Calculations on AlB2-type TaB2 in P6/mmm, no. 191 (biaxially strained by -2% in the (11-20) plane) with DFT-PBE yield an electronic density of states near the Fermi level (within about 0.2 eV) of 0.324 states/eV per atom, a mean Fermi speed of 8.859 10⁵ m/s, a ΔE vs. the undeformed cell of 14.75 meV per atom and a half-trace of the in-plane stress tensor (compression negative) of -13.57 GPa.
Calculations on defect chalcopyrite Al2HgS4 with DFT-PBEsol yield a bulk elastic modulus of 41 GPa.
Calculations on anti-La2O3-type Mg3Sb2 with GW (G0W0@PBE) yield a calculated band gap Eg of 0.54 eV. Measurements on it find a band gap of 0.82 eV (0 K).
With PET-OMat-S (machine-learned potential), we obtain for NbP in Cmcm, no. 63 a volume of 15.5 Å3/atom.